Q: What does DFT-PBEsol give for an ultrathin sheet of Bi2PbTe4?
A: The calculated minimum direct band gap is 1.199 eV.